First-principles data

formula & space group & system & functional & remark & result \\
\hline
β-ZrF$_{4}$(100) with one added ZrF$_{4}$ unit & - & ligand transfer F* + Zn(C2H5)2 → C2H5* + ZnF(C2H5), which hands C2H5 to the added Zr atom (originally bonded to 6 F), simulation cell with a 1.54 nm² cross-section parallel to the surface & HSE06-D3(BJ)//r2SCAN+rVV10 & r2SCAN+rVV10 missed its lab check on barriers; a lower path may exist; the product has a lower form & overall barrier (largest rise from any state to a later one, desorption included) 2.33 eV \\
interstitial H at the interface between SiO$_{2}$ and Si$_{0.75}$Ge$_{0.25}$(110) strained to the Si lattice & - & 9.4 Å inside Si$_{0.75}$Ge$_{0.25}$ from interface 2, neighbours 1 Ge + 1 Si (charge +1) and 1 Si (charge -1) & DFT-HSE06 & one site in one model; includes a wider rearrangement of the stack; its depth differs with its charge; this method missed its lab check & effective correlation energy U (charge 0) -0.41 eV \\
Si vacancy near the Si$_{2}$N$_{2}$O/Si(001) interface & - & 5.2 Å deep on the Si side of interface 1, 4 Si bonds at the site & DFT-HSE06 & one site in one model; a nearby site is lower; a lower state of another sort isn't counted; this method missed its lab check & transition level above valence band of Si (0/-1) 0.97 eV; transition level below conduction band of Si (0/-1) 0.15 eV; transition level above valence band of amorphous Si2N2O (0/-1) 2.46 eV; transition level below conduction band of amorphous Si2N2O (0/-1) 2.55 eV \\
the aqueous cleavage of the Si-O bond of Si(C2H5)(CH3)2-OSiH3 (a cluster model of a silylated oxide or low-k film) by F⁻ & - & 3 further explicit waters, etchant at 1 mol/L, associative path & PBE0-D3(BJ)/SMD//B3LYP-D4 & this method missed its lab check & Gibbs energy barrier at 25 °C (largest rise from the reactants or any minimum reached first) 99.1 kJ/mol; log10 of the Eyring rate per bond in s⁻¹ (25 °C, 1 mol/L of etchant) -4.6 \\
[Ce(H$_{2}$PO$_{4}$)$_{2}$(H$_{2}$O)$_{7}$]²⁺(aq) & - & tricapped trigonal prismatic, singlet, ligand bound by 2 phosphoryl O, protonated at phosphoryl O ×4; ligand, in any protonation state: phosphate & B3LYP-D4/C-PCM with 12 explicit outer waters & - & mean bond length from Ce to the ligand's phosphoryl O 2.218 Å; mean bond length from Ce to water 2.547 Å; number of hydrogen bonds donated to the outer waters 13; number of hydrogen bonds accepted from the outer waters 6 \\
fluorinated wurtzite ZnO(10-10), with 11.9 F per nm² & - & ligand transfer F* + MoO2Cl2 → Cl* + MoO2FCl, which hands Cl to a top Zn atom (originally bonded to 4 F and 1 O), 1.34 nm² cell & rev-vdW-DF2//r2SCAN+rVV10 & not checked against measurements; the surface is metastable, as it has a lower form & energy of the most strongly bound state found (relative to the separated reactants) -1.19 eV \\
unmodified NiAl (110) surface & - & ordered monolayer of the alkyne C6H10 (R-C≡CH → RCC* + ½ H2, R = butyl), 3.46 molecules/nm², 2 per cell & r2SCAN+rVV10 on rev-vdW-DF2 geometries & this kind of calculation missed its lab check; such changes were mostly too negative & change in work function on coating -1.53 eV \\
Mo(PF3)5 adsorbed on Mo/Si-terminated tetragonal MoSi2(110) & - & - & rev-vdW-DF2 & - & shortest bond from adsorbate Mo to surface Si 3.05 Å; shortest bond from adsorbate F to surface Mo 2.35 Å; longest Mo-P bond length within the adsorbate 2.40 Å; longest F-P bond length within the adsorbate 1.66 Å \\
bare TiN(100) modified by 3:1 F-for-N replacement (1.4/nm²) & - & recoil ejection of Ti from the surface, Ti given momentum along the outward surface normal, 4 Ti-N and 1 Ti-F bonds to the rest of the surface, Δz = 2.04 Å below the highest atom, 0.71 nm² cell, 0 K & r2SCAN molecular dynamics & not checked against measurements; the free atom's calculated spin isn't the real one's & outward kinetic energy left to the Ti once it has escaped (estimated after a recoil of 9.235 eV) 0.26 eV; outward kinetic energy left to the Ti once it has escaped (estimated after a recoil of 12.03 eV) 3.27 eV \\
wurtzite aluminum nitride & P6$_{3}$mc, no. 186 & substitutional Co impurity at the Al site, charge 0, spin 2, about Cs symmetry, nucleus: Co with 4 N at 1.93 to 1.96 Å, part of the defect and with the most spin & DFT-HSE06 & - & net spin on the atom (in its Voronoi cell) 3.037 electrons; net s spin on the atom (in its PAW sphere) 0.003 electrons; net p spin on the atom (in its PAW sphere) 0.103 electrons; net d spin on the atom (in its PAW sphere) 2.875 electrons \\
anatase titanium dioxide & - & complex of a substitutional N impurity at the O site and a substitutional N impurity at the O site, charge +1, spin 1/2, about Cs symmetry, nucleus: Ti with 5 O at 1.93 to 2.01 Å and 1 N at 2.05 Å, 2.05 Å from the atom with the most spin & r2SCAN on HSE06 geometries & hardly checked against measurements for such a metal; this charge is never the stable one; the orbital term is left out, and may be large; in a test radical the isotropic part was over 25% off the all-electron value & axial ⁴⁷Ti hyperfine coupling b (A∥ = a + 2b) 2.59 MHz \\
Mg_Hf at the 180° domain wall on (100) in polar orthorhombic Hf$_{0.5}$Zr$_{0.5}$O$_{2}$ (space group Pca2_1) & - & opposite tetragonal pattern on the two sides of the wall, polar layers matched, alternating cation layers along c, in the -2 charge state, at (0, 0, 0) of the non-polar parent cell, 51 Å² wall area per defect, oxygen crosses the cation plane during wall motion & HSE06 on r2SCAN+rVV10 geometries & not checked against measurements; the wall slides freely from some places; uncorrected for its images' field, which can attract the wall & highest overall climb for the wall to pass the defect (easier direction) 0.400 eV; highest overall climb for the wall to pass the defect (harder direction) 0.506 eV \\